DFT results

We ran HSE06 on Cs2PdS (Cmcm) and found that its calculated direct gap E_g^dir is 1.33 eV.
We ran r2SCAN on Tl2Mg10Cd4InAlSe16 (Pm) and found that its calculated direct gap E_g^dir is 1.74 eV.
When the tin oxide Sn7O8 (P21/c, #14) is calculated with HSE06, the calculated direct gap E_g^dir is 1.42 eV.
We ran HSE06 on the lithium calcium titanium oxide Li2CaTiO4 (Pmn21, #31) and found that its calculated direct gap E_g^dir is 6.66 eV.